First-principles data

Calculations on CuVO₄ [Imma] with r2SCAN meta-GGA yield a volume of 10.9 Å³/atom.